Simulation summary

With DFT-r2SCAN, we obtain for rhombohedral KTiS<sub>2</sub> (R-3m) an average volume per atom of 21.0 A^3/atom. Calculations on MgWIr2 (P4/mmm) with DFT-r2SCAN yield a lightness (L*) of 82, an a* value of 1, a b* value of 5 and a CIELAB chroma of 5. Calculations on monoclinic Ca<sub>8</sub>Pt<sub>2</sub>Si (Cm) with DFT-r2SCAN yield a ħω_p of 1.97 eV, an rms electron group velocity at E<sub>F</sub> of 3.09 ×10⁵ m/s, a ρ<sub>0</sub> × λ of 42.1 ×10⁻¹⁶ Ω m², a minimum plasma energy ħω_p of 1.10 eV, a maximum Drude plasma frequency of 2.55 eV and a ρ<sub>0λ</sub> along the best axis of 26.1 ×10⁻¹⁶ Ω m². With r²SCAN+rVV10, we obtain for monoclinic PbInBr<sub>3</sub> (P2<sub>1</sub>/m) a m<sub>h</sub>* along b of 0.89 m_e, a m* of holes at 3° from the a-axis of 1.1 m_e and a hole effective mass at 3° from the normal to the ab plane of 3.1 m_e. Calculations on trigonal Y<sub>3</sub>Rh<sub>2</sub> (P-3m1) with DFT-r2SCAN yield a shortest Y–Rh distance of 2.92 Å. Calculations on rhombohedral Mg<sub>3</sub>Pd<sub>2</sub>In<sub>2</sub> (R-3m) with DFT-r2SCAN yield an enthalpy of formation of -0.50 eV per atom. With r²SCAN shifted to the HSE06 gap, we obtain for monoclinic K<sub>2</sub>Cu<sub>3</sub>Zn(PO<sub>4</sub>)<sub>3</sub>F (P2<sub>1</sub>/m) a refractive index n for 589 nm light polarised at 28° to the c axis of 1.64, a refractive index n along [010] at λ = 589 nm of 1.72 and an index of refraction at 28° to the a-axis for a wavelength of 589 nm of 1.76. With r²SCAN+U shifted to the HSE06 gap, we obtain for tetragonal GaV<sub>2</sub>O<sub>6</sub> (P4<sub>2</sub>nm) a long-wavelength index of refraction of 2.65, an ε<sub>∞</sub> of 7.00, a real refractive index (589 nm) of 2.93, a zero-frequency electronic birefringence Δn(0) of 0.040, a birefringence Δn at 589 nm of 0.097 and an E<sub>onset</sub> (direct absorption, α = 1/μm) of 2.44 eV. With DFT-HSE06, we obtain for triclinic Au<sub>3</sub>ScO<sub>6</sub> (P-1) a computed band gap E<sub>g</sub> of 2.54 eV. Calculations on 4H-BaCrO<sub>3</sub> with r²SCAN+U yield a density ρ of 6.13 g/cm³. With r²SCAN shifted to the HSE06 gap, we obtain for pyrite-type zinc fluoride an E<sub>onset</sub> (direct absorption, α = 10/μm) of 7.77 eV, a direct optical absorption coefficient α at λ = 589 nm of 0.00 per μm and an ideal PCE at 0.5 μm absorber thickness (direct transitions only) of 0.0 %. Calculations on orthorhombic Sc<sub>2</sub>Rh<sub>3</sub>Al (Cmmm) with DFT-r2SCAN yield a lightness (L*) of 74, an a* value of 2, a b* value of 11 and a CIELAB chroma of 12.